DFT results

[PBEsol] ordered Hf0.2Ti0.8N(001) surface (Immm, no. 71), d_slab = 7.6 Å: surface formation energy = 3.0 J/m²
[r²SCAN] SnHfGe2 (tin hafnium germanide) (R3m, no. 160), (11-20) surface, d_slab = 4.3 Å (remark: doubtful: it includes the strain energy of another functional's geometry): surface formation energy = 0.7 J/m²
[PET-OMat-S (machine-learned potential)] InAl2PAs2(100) surface (Imm2, no. 44), d_slab = 6.1 Å: surface formation energy = 0.7 J/m²
[WC] TiFeSb4 (titanium iron antimonide) (I422, no. 97), (100) surface, d_slab = 13.3 Å (remark: doubtful: it includes the strain energy of another functional's geometry): surface formation energy = 0.8 J/m²
[SevenNet-l3i5 (machine-learned potential)] ferroselite (FeSe2), (010) surface, d_slab = 14.5 Å: surface formation energy = 0.9 J/m²
[LDA (VWN)] Hf3C2N(001) surface (I4/mmm, no. 139), d_slab = 6.9 Å (remark: doubtful: it includes the strain energy of another functional's geometry): surface formation energy = 2.2 J/m²
[CHGNet 0.3.0 (machine-learned potential)] Al2Se3 (aluminum selenide) (Cc, no. 9), (010) surface, d_slab = 10.0 Å: surface formation energy = 0.2 J/m²
[PBE] wurtzite AlN(10-10) surface, d_slab = 8.1 Å: surface formation energy = 2.3 J/m²